BaMg14Ga (Amm2), -0.5% biaxial strain in the (010) plane
functional: DFT (LDA)
largest Mg–ligand distance in the first coordination shell: 3.430 Å
(010) out-of-plane strain: 0.395 %

monoclinic CoCuAl$_5$ (Cm), (010) biaxial strain, ε = +0.5%
functional: EAM (force field)
E(ε) − E(0): 0.367 meV per atom
mean in-plane normal stress in the tension-positive convention: 0.772 GPa

trigonal Ge$_2$PtS$_4$Se$_2$ (P$\bar{3}$m1), with the lattice vectors of Sn$_2$PtS$_4$Se$_2$
functional: rev-vdW-DF2
average nearest-neighbor distance ⟨d$_{NN}$⟩: 2.519 Å
mean distance between the germanium site and the 6 closest atoms: 2.572 Å

cubic ScNi$_2$ (Fd$\bar{3}$m), (001) biaxial strain, ε = -0.5%
functional: DFT-PBEsol
calculated bandgap energy: 0.00 eV

2H-CuInO2 (P63/mmc), +3.6% biaxial strain in the (0001) plane, other dimensions held
functional: DFT-HSE06
calculated minimum direct band gap: 2.090 eV

MgSnPbBr6 (P312), at 4 GPa
functional: DFT-PBEsol
atomic volume: 28.2 A^3/atom

Ga7AlAs8 (Cm), +2% biaxial strain in the (100) plane, other dimensions held
functional: DFT-PBE
remark: doubtful
E(ε) − E(0): 8.816 meV per atom

orthorhombic In$_2$GaSb$_2$As (Imm2)
functional: DFT-r2SCAN
atomic volume: 30.8 A^3/atom

cubic CsPbBr$_3$, +5.4% shear deformation between [001] and [110]
functional: DFT-PBEsol
remark: doubtful: a reported test of magnetic order or of stability may not show what is said of it
lowest q = 0 optical phonon frequency ν$_{opt}$ (minus sign if imaginary): -25.06 cm^-1

wurtzite AlN (P63mc), +1.6% biaxial strain in the (10-10) plane, other dimensions held
functional: DFT (LDA)
lowest q = 0 optical phonon frequency ν$_{opt}$ (minus sign if imaginary): 238.5 cm^-1
ε$_∞$ (isotropic average): 4.478
experiment: unstrained AlN (P63mc): electronic permittivity = 4.6

tetragonal Ta$_2$Nb$_2$CN$_3$ (P4/mmm)
functional: PET-OMat-S (machine-learned potential)
remark: without LO-TO splitting
highest phonon wavenumber at q = 0 (without LO–TO splitting): 562 cm^-1

orthorhombic Ba$_2$SrTi$_3$O$_9$ (Cmmm), -0.8% uniaxial strain parallel to [100]
functional: DFT-r2SCAN
largest O–ligand distance in the first coordination shell: 1.999 Å
average strain perpendicular to the loading direction: 0.184 %

rhombohedral ordered GaP$_{0.8}$As$_{0.2}$ (R3m)
functional: MACE-MPA-0+D3(BJ) (machine-learned potential)
atomic volume: 20.7 A^3/atom

Re6SnGeC2 (P4/mmm)
functional: MS2
density of states N(E) averaged over approximately E$_F$ ± 0.2 eV: 0.954 states/eV per atom

rutile TiO2 (P42/mnm), +0.5% biaxial strain in the (001) plane
functional: r2SCAN+D3(BJ)
lowest q = 0 optical phonon frequency ν$_{opt}$ (minus sign if imaginary): 82.73 cm^-1
ε$_∞$ (isotropic average): 6.971
long-wavelength index of refraction (isotropic average): 2.640
linear birefringence (e-ray index minus o-ray index): 0.235
experiment: unstrained TiO2 (rutile, P42/mnm): electronic permittivity = 7.37 (weighted mean over directions), refractive index = 2.76 (powder), size of the birefringence = 0.287 (mean value)

Ba3SnS4 (Pm-3m)
functional: MACE-MPA-0 (machine-learned potential)
atomic volume: 31.7 A^3/atom